Task: estimate the rVV10 result for ordered TiPdIn$_{0.5}$Ga$_{0.5}$ [P$\bar{6}$m2, hexagonal].
Answer: DOS near E$_{F}$ (about ±0.2 eV) 0.750 states/eV per atom

Task: estimate the PET-MAD-S 1.6 (machine-learned potential) result for ordered PbS$_{0.5}$Se$_{0.5}$ [I4$_{1}$/amd, tetragonal].
Answer: cell volume per atom 28.2 Å³ per atom

Task: estimate the HSE06 hybrid DFT result for Sc2ZnPd [Fm-3m].
Answer: lowest zone-center optical phonon frequency (negative if imaginary) 71.25 cm-1

Task: estimate the PET-OMat-S+D3(BJ) (machine-learned potential) result for ordered GaP$_{0.8}$As$_{0.2}$ [Imm2, orthorhombic].
Answer: arithmetic mean of the Voigt and Reuss shear moduli 48.10 GPa, VRH-averaged elastic modulus E 119.7 GPa, ν (Hill average) 0.244, empirically estimated Vickers hardness 7.264 GPa, isotropic aggregate V$_{P}$ 5.687 km s⁻¹ and polycrystalline shear wave velocity 3.309 km s⁻¹